Computed values

amorphous InGaZnO4 surface with OH at an areal density of 6.9 nm⁻², O atom (in CH4GaO; bonded to H and Ga, and to Ga of the surface) of the adsorbed product of the step O-GaMe2* + H2O → O-GaMe(OH)* + CH4 (earlier: GaMe3 binds at O-H and loses Me as CH4), coverage 0.86 per nm² by PBEsol ΔSCF on r2SCAN+rVV10 geometries (remark: not checked against measurements; one small patch, and a learned potential made the glass; the surface is metastable, as it has a lower form; the product may have lower forms) → core-level O 1s binding-energy shift (relative to O bonded to 2 H in gaseous H2O) -2.31 eV